First-principles data

zinc-blende magnesium sulfide by HSE06 => calculated minimum direct energy gap 4.557 eV